Simulation summary

Hf3Rh4Al [P4/mmm]
functional: r²SCAN
principal component of the electric field gradient at the rhodium site: 3.49 ×10²¹ V/m²
asymmetry parameter of the electric field gradient at Rh: 0.30
principal component of the electric field gradient at the aluminum site: 0.09 ×10²¹ V/m²
asymmetry parameter of the electric field gradient at Al: 0.00
Al quadrupolar coupling magnitude: 0.311 MHz
Al NQR frequency ν_NQR (highest line): 0.093 MHz